Simulation summary

Fe6BGe2 [P-62m] | SevenNet-0 (machine-learned potential) | incompressibility 166 GPa
La2Al4SnSi3 [Amm2] | PET-OMat-S (machine-learned potential) (remark: doubtful: it relaxed to a cell whose proportions differ from the given one's by over 8%) | incompressibility 68 GPa
Mn3Rh2Pt [P-3m1] | PET-OMat-S (machine-learned potential) | incompressibility 152 GPa
CuC4N3 [Ima2] | SevenNet-0+D3(BJ) (machine-learned potential) (remark: doubtful: it relaxed to a cell whose proportions differ from the given one's by over 8%) | incompressibility 26 GPa
Ti2Nb2MoNi [P4mm] | PBEsol | incompressibility 176 GPa
KClF6 [R-3] | PET-MAD-S 1.6+D3(BJ) (machine-learned potential) | incompressibility 23 GPa
InGaAl2S6 [R3] | LDA | incompressibility 98 GPa
Co3IrAl2Ga2 [Pmmm] | PBEsol | incompressibility 208 GPa
Zr2Ti2CN3 [R3m] | PET-OMat-S (machine-learned potential) | incompressibility 245 GPa
Ti2Co3Ir2Pt [C2/m] | SOGGA | incompressibility 280 GPa
PtCu4Ga [P-3m1] | PBEsol | incompressibility 175 GPa
Mg2Rh2Si [P4/mbm] | PET-OMat-S (machine-learned potential) | incompressibility 116 GPa
KNaCu2Te2 [P-3m1] | PBEsol | incompressibility 35 GPa
MoCo8 [I4/mmm] | EAM (force field) (remark: doubtful: it relaxed to a cell whose proportions differ from the given one's by over 8%) | incompressibility 165 GPa
SrPt2Ge [P63/mmc] | PBEsol | incompressibility 81 GPa
V5Si [Cmmm] | PBEsol | incompressibility 203 GPa
Cs3IrH6 [Fm-3m] | PBEsol | incompressibility 24 GPa
MoCu2Ru2Ni3 [Pmm2] | PET-OMat-S (machine-learned potential) | incompressibility 205 GPa
half-Heusler ZrRhSb | GAM | incompressibility 125 GPa
CdZn4S3Se2 [I-4m2] | PET-OMat-S (machine-learned potential) | incompressibility 60 GPa
Y2C3N6 [C2/m] | r2SCAN | incompressibility 109 GPa
CaMg2Cu4 [I4/mcm] | SevenNet-0 (machine-learned potential) | incompressibility 63 GPa
K2TeIBr3 [Fmm2] | PBEsol | incompressibility 11 GPa
Sc2RuCo [P4/mmm] | PBEsol | incompressibility 143 GPa
Sc5Te3 [P6_3/mcm] | HSE06 | incompressibility 76 GPa
TaCoNiSi3 [R3m] | MACE-MPA-0 (machine-learned potential) | incompressibility 177 GPa
Ni2VP3 [Pmc2_1] | MACE-MPA-0 (machine-learned potential) | incompressibility 152 GPa
Rb2PdBrCl2I [Amm2] | r2SCAN | incompressibility 12 GPa
WNiIrCo [Ama2] | MACE-MPA-0 (machine-learned potential) | incompressibility 300 GPa
Ir2SbAsTe2 [P2_1] | MACE-MPA-0 (machine-learned potential) | incompressibility 129 GPa
Cs3TlGa2O6 [C2/m] | PBEsol | incompressibility 98 GPa
manganese(II) fluorosulfate (MnS2O6F2) [P-3] | rVV10 | incompressibility 21 GPa